Simulation summary

activated complex through which TaF5 and BBr3 exchange ligands in the gas phase to form TaBrF4 and BBr2F, singlet path by ωB97X-D3(BJ) -> interatomic distance R(Ta-F) of the cleaving bond 1.95 Å, Mayer bond order of the breaking Ta–F bond 0.78, interatomic distance R(B-Br) of the cleaving bond 1.99 Å, Mayer bond order of the breaking B–Br bond 1.00, distance between the Ta and Br atoms of the bond being made 2.79 Å, Ta–Br Mayer bond order (forming bond) 0.42
activated complex through which TaF5 and In(CH3)3 exchange ligands in the gas phase to form Ta(CH3)F4 and In(CH3)2F, singlet path, step 2 of 2 by ωB97X-D3(BJ) -> Ta–F distance (bond broken in the reaction) 2.06 Å, MBO of the Ta–F bond that breaks in the reaction 0.52, In–C distance (bond broken in the reaction) 2.96 Å, MBO of the In–C bond that breaks in the reaction 0.13, distance between the Ta and C atoms that become bonded in the reaction 2.23 Å, Ta-C Mayer bond order (bond formed by the reaction) 0.93